DFT results

AcGeTe₄ (Pmn2₁, orthorhombic) | r2SCAN+D4 | mass density: 6.89 g/cm^3 | energy relative to competing phases: 29 meV/atom | electronic density of states at the Fermi level N(E_F): 0.14 per eV per atom
Sm₂CuCoO₆ (samarium copper cobalt oxide) (R3̄, rhombohedral) | r²SCAN | mass density: 7.97 g/cm^3 | energy relative to competing phases: 11 meV/atom
Ra₂Pd intermetallic (Pa3̄, cubic) | r²SCAN | mass density: 6.85 g/cm^3 | energy relative to competing phases: 68 meV/atom | atomization energy per atom: 2.67 eV per atom | electronic density of states at the Fermi level N(E_F): 0.26 per eV per atom
metavanadic acid (Cc, monoclinic) | r2SCAN+rVV10 | mass density: 3.48 g/cm^3 | energy relative to competing phases: 29 meV/atom | atomization energy per atom: 5.21 eV per atom
LaFeN₂ (lanthanum iron nitride) (P4/mmm, tetragonal) | r²SCAN | mass density: 6.94 g/cm^3 | atomization energy per atom: 5.45 eV per atom | electronic density of states at the Fermi level N(E_F): 0.165 per eV per atom
YRu₂B₂C (I4/mmm, tetragonal) | r²SCAN | mass density: 7.29 g/cm^3 | energy relative to competing phases: 144 meV/atom | atomization energy per atom: 6.49 eV per atom | electronic density of states at the Fermi level N(E_F): 0.72 per eV per atom
Ba6Pb2Bi (I4mm) | r²SCAN | mass density: 5.56 g/cm^3 | energy relative to competing phases: 80 meV/atom | atomization energy per atom: 2.99 eV per atom | electronic density of states at the Fermi level N(E_F): 0.16 per eV per atom
BaPtH4 (C2/c) | r2SCAN+rVV10 | mass density: 6.72 g/cm^3 | energy relative to competing phases: -39 meV/atom | atomization energy per atom: 3.60 eV per atom